First-principles data

## α-cristobalite SiO2(101) with 4.9 F per nm², etch step (*O)2SiF2 + H(g) → (*O)SiHF2 + *O• (H• breaking the Si-O back bond, from the Si side; once the site has reacted with 1 HF), 1.63 nm² cell
HSE06-D3(BJ)//r2SCAN+rVV10 results
remark: this method missed its lab check on barriers; semilocal DFT tends to lower or remove radicals' barriers
intrinsic barrier from the adsorbed state: 2.59 eV
saddle-point energy relative to the separated reactants: 2.55 eV
activation energy of the reverse reaction, measured from an intermediate: 0.78 eV
highest overall barrier between any state and a later state on the energy profile: 2.59 eV

## amorphous HfO₂ with 6.7 OH/nm², reaction SiMe3Cl → SiMe3* + Cl* (SiMe3Cl = chlorotrimethylsilane), surface cell area 1.19 nm²
r2SCAN+rVV10 results
remark: this method missed its lab check on barriers; a lower path may exist; one patch of a glass that a learned potential made
transition-state energy relative to the adsorbed state: 0.94 eV
ΔE‡ relative to the separated reactants: 0.09 eV

## β-Si₃N₄ (0001) surface with NH₂ and NH densities of 6.0 and 6.0 nm⁻², respectively, reaction N-Ti(NMe2)3* + NH3 → N-Ti(NH2)(NMe2)2* + HNMe2 (co-reactant's ligand exchange; following N-H* + Ti(NMe2)4 → N-Ti(NMe2)3* + HNMe2; the grafted Ti is bonded to one NH of the surface), 1.50 nm² supercell
rev-vdW-DF2//r2SCAN+rVV10 results
remark: r2SCAN+rVV10 missed its lab check on barriers
forward reaction barrier from the adsorbed state: 0.79 eV
ΔE_TS with reactants at infinite separation as reference: 0.47 eV
reverse reaction barrier relative to the adsorbed product state: 0.22 eV

## H-terminated AlN(0001), reaction AlCl3(g) + H* → AlCl2* + HCl(g) (exchange with a surface group; the molecule's Cl atom bonds to the surface group's H atom, and the rest of the molecule stays on the surface) at a surface Al atom, H adatoms at 0.75 per surface atom, 1.00 nm² cell
HSE06-D3(BJ)//r2SCAN+rVV10 results
remark: not checked against measurements; a higher saddle may lie on the way; a lower path may exist; the barrier may be largely the molecule's release from another site
forward reaction barrier from the adsorbed state: 2.84 eV
ΔE_TS with reactants at infinite separation as reference: -0.49 eV
reverse reaction barrier relative to the adsorbed product state: 0.62 eV

## clean Ge(001)-2×1, reaction SiH4(g) → SiH3* + H* (dissociative adsorption; SiH3 goes to the Sn atom and H to the Ge atom) at neighbouring atoms of two dimers in one row (bare Ge and bare Sn), 2.56 nm² cell
r2SCAN+rVV10 results
remark: this method missed its lab check on barriers
forward reaction barrier from the adsorbed state: 0.72 eV
ΔE_TS with reactants at infinite separation as reference: 0.36 eV
reverse barrier: 1.31 eV
energetic span δE, max(E_j − E_i) with state j after state i: 0.72 eV

## bare C54-TiSi2(001), reaction Mo(MeCp)(CO)2(NO) → Mo(MeCp)(CO)2* + NO* (Mo(MeCp)(CO)2(NO) = dicarbonyl(methylcyclopentadienyl)(nitrosyl)molybdenum), 1.57 nm² cell
rev-vdW-DF2//r2SCAN+rVV10 results
remark: r2SCAN+rVV10 missed its lab check on barriers; from a constrained structure, not a true saddle; the adsorbed molecule has a nearly broken bond; the slab has a lower form
transition-state energy relative to the adsorbed state: 0.25 eV

## a-Si:H supercell of composition H₁₂Si₁₀₈ (hydrogen atomic fraction 10%), reaction Si-Si + NH3 → Si-NH2 + H-Si of one molecule with one Si-Si bond, at the bond site of the lowest-energy saddle point identified
r2SCAN+rVV10 results
remark: barely checked against measurements; a learned potential made the glass; probably about 0.2 eV too low, to judge by coupled cluster on molecules; includes the molecule's move from another atom, where it may react more easily
ΔE‡ relative to the molecule's lowest minimum beside the bond: 1.89 eV

## Ge(110) with H termination away from the reaction site, reaction SnH3* → SnH* + H2(g) (elimination from an adsorbed fragment; the group's H leaves with one of its own H atoms) at two bonded surface atoms (Ge-SnH3 and Ge-H), 1.36 nm² supercell
r2SCAN+rVV10 results
remark: not checked against measurements; a higher saddle may lie on the way; the surface rearranged as it relaxed
energy barrier: 1.46 eV
reverse reaction barrier relative to the adsorbed product state: 1.06 eV

## clean (100) surface of TiN, reaction Si(nPr)(OMe)3 → Si(nPr)(OMe)2* + OMe* (Si(nPr)(OMe)3 = trimethoxy(propyl)silane), surface cell area 1.16 nm²
RPBE//r2SCAN+rVV10 results
remark: r2SCAN+rVV10 missed its lab check on barriers; crowded by its periodic images
transition-state energy relative to the adsorbed state: 0.70 eV
ΔE‡ relative to the separated reactants: 1.16 eV

## amorphous Al₂O₃ with 7.2 OH/nm², reaction Si3H8 → SiH(SiH3)2* + H*, surface cell area 1.11 nm²
ωB97M-V//r2SCAN+rVV10 results
remark: r2SCAN+rVV10 missed its lab check on barriers; a higher saddle may lie on the way; includes a surface proton's move; one patch of a glass that a learned potential made; the slab has a lower form
transition-state energy relative to the adsorbed state: 1.61 eV

## bare (111) face of platinum, reaction MoCl5 → MoCl5* (between the inhibitors) at a full inhibitor layer of trimethoxy(propyl)silane (bound by Si(nPr)(OMe)3 → SiC6H15O3* + ½ H2; 1.8 per nm²), surface cell area 1.67 nm²
r2SCAN+rVV10 results
remark: not checked against measurements; the adsorbed precursor is ionized, so this holds only at about one per cell; the inhibitors move aside, over an unknown barrier; the top may be a constrained point on the way into the layer
transition-state energy relative to the adsorbed state: 0.23 eV

## Si(001) 2×1 surface, H-terminated away from the reaction site, with one As atom immediately beneath the site, reaction Ge2H6(g) → GeH3* + GeH3* (dissociative adsorption) at the two atoms of one dimer (bare Si and bare Si), 2.36 nm² supercell
HSE06-D3(BJ)//r2SCAN+rVV10 results
remark: r2SCAN+rVV10 missed its lab check on barriers
forward reaction barrier from the adsorbed state: 0.83 eV
ΔE_TS with reactants at infinite separation as reference: 0.19 eV
energetic span δE, max(E_j − E_i) with state j after state i: 0.83 eV

## H-covered Si(110), reaction H(g) + H* → H2(g) (abstraction by a radical) at a surface Si atom, 1.25 nm² cell
r2SCAN+rVV10 results
remark: this method missed its lab check on barriers; no saddle was found
forward barrier from the beginning of the reaction path: 0.00 eV

## bare (110) face of tungsten, reaction Si2Cl6 → Si2Cl3* + Cl* + Cl* + Cl* (in which further bonds part too), surface cell area 1.13 nm²
r2SCAN+rVV10 results
remark: this method missed its lab check on barriers; a lower, reacted state exists
transition-state energy relative to the adsorbed state: 0.12 eV

## bare (110) face of molybdenum, reaction C6H6N* + H2 → aniline + H* at a full inhibitor layer of aniline (bound by aniline → C6H6N* + ½ H2; 2.6 per nm²), surface cell area 1.54 nm²
RPBE//r2SCAN+rVV10 results
remark: r2SCAN+rVV10 missed its lab check on layers' densities and losses; a higher saddle may lie on the way
transition-state energy relative to the adsorbed state: 1.48 eV
ΔE‡ relative to the separated reactants: 1.50 eV

## hydroxylated monoclinic ZrO2(-111), with 4.5 bridging OH per nm², reaction Ru(dmbd)(CO)3 → Ru(dmbd)(CO)2* + CO (Ru(dmbd)(CO)3 = tricarbonyl(2,3-dimethylbutadiene)ruthenium), 1.33 nm² cell
optB88-vdW//r2SCAN+rVV10 results
remark: r2SCAN+rVV10 missed its lab check on barriers
transition-state energy relative to the adsorbed state: 1.37 eV
ΔE‡ relative to the separated reactants: 0.38 eV

## clean TiO₂-terminated (001) surface of tetragonal SrTiO₃, etch step CH3F(g) → CH3 (on 1 O) + F (on 1 Ti) (CH3F breaking its C-F bond), 1.21 nm² supercell
ωB97M-V//r2SCAN+rVV10 results
remark: not checked against measurements
intrinsic barrier from the adsorbed state: 1.92 eV
saddle-point energy relative to the separated reactants: 1.21 eV
reverse barrier: 3.05 eV

## clean Si(001)-(2×1) apart from the reaction site, reaction SiH3* → SiH2* + H* (decomposition of an adsorbed fragment; the group's H moves to a surface Si atom that is three or more bonds from its site, and its Si atom bonds to a surface Si atom that is two bonds from its site) at the two atoms of one dimer (Ge-SiH3 and Ge-H), 2.36 nm² supercell
RPBE//r2SCAN+rVV10 results
remark: r2SCAN+rVV10 missed its lab check on barriers; a bare dimer is flat rather than buckled in some state; a lower path may exist; a spin crossing wasn't calculated
energy barrier: 1.08 eV
reverse barrier: 1.40 eV

## clean GaP (110), reaction Be (adatom) + Ga (top layer) → Be (top layer) + Ga (adatom) (an adatom's exchange into the top layer), 1.25 nm² supercell
RPBE//r2SCAN+rVV10 results
remark: not checked against measurements
energy barrier measured from an intermediate: 0.66 eV
activation energy of the reverse reaction starting from an intermediate: 1.73 eV

## Cl-covered NiAl(110) (1.1 Cl/nm² on the terrace), etch step *Ni + *Cl → NiCl(g) (the Ni is an adatom, and takes Cl from the terrace), 0.92 nm² supercell
RPBE//r2SCAN+rVV10 results
remark: not checked against measurements; another form of the site takes a further ligand with no barrier
reaction barrier: -0.05 eV
activation energy of the reverse reaction, measured from the adsorbed products: 0.52 eV

## amorphous TiO₂ with 4.1 OH/nm², reaction O-H* + Hf(MeCp)2Me2 → O-Hf(MeCp)Me2* + MeCpH (Hf(MeCp)2Me2 = dimethylbis(methylcyclopentadienyl)hafnium), surface cell area 1.46 nm²
rev-vdW-DF2//r2SCAN+rVV10 results
remark: r2SCAN+rVV10 missed its lab check on barriers; one patch of a glass that a learned potential made
transition-state energy relative to the adsorbed state: 1.05 eV
ΔE‡ relative to the separated reactants: 0.01 eV

## bilayer-stepped 4H-SiC(0001), otherwise H-saturated, reaction N2(g) → N2* (addition to dangling bonds; one N atom bonds to each site) at an atom of a step's edge and a top atom bonded to it (bare C and bare Si), 2.62 nm² supercell
ωB97M-V//r2SCAN+rVV10 results
remark: r2SCAN+rVV10 missed its lab check on barriers
forward reaction barrier from the adsorbed state: 1.55 eV
ΔE_TS with reactants at infinite separation as reference: 1.30 eV
reverse barrier: 0.21 eV
energetic span δE, max(E_j − E_i) with state j after state i: 1.55 eV

## bare (0001) face of ruthenium, reaction MoCl5 → MoCl5* (between the inhibitors) at a full inhibitor layer of acetylacetone (enol) (bound by Hacac → C5H7O2* + ½ H2; 2.5 per nm²), surface cell area 1.57 nm²
optB88-vdW//r2SCAN+rVV10 results
remark: not checked against measurements; the adsorbed precursor is ionized, so this holds only at about one per cell; the inhibitors move aside, over an unknown barrier; the top may be a constrained point on the way into the layer
transition-state energy relative to the adsorbed state: 0.73 eV

## otherwise clean GaN(10-10), with one Al atom in the nearest like top site that isn't bonded to the site, reaction CH3* + H* → CH4(g) (recombinative desorption) at two bonded surface atoms (Ga-CH3 and N-H), 1.32 nm² supercell
rev-vdW-DF2//r2SCAN+rVV10 results
remark: r2SCAN+rVV10 missed its lab check on barriers
energy barrier: 2.34 eV
reverse reaction barrier relative to the adsorbed product state: 1.03 eV